## Al substituting for Hf at a (011)-oriented head-to-tail 90° domain wall in ferroelectric orthorhombic Hf₀.₅Zr₀.₅O₂ (Pca21), a twin that exchanges b and c, by the operation (a,c,b), cations ordered in planes that alternate along a, charge -1, defect at (0, 0, 0) of the non-polar parent's cell, one defect per 75 Å² of wall
HSE06 on r²SCAN+rVV10 geometries results
remark: not checked against measurements; the periodic cell distorts the wall's potential step; uncorrected for its images' field, which can attract the wall
abs(E_domain 1 − E_domain 2) of the defect: 0.001 eV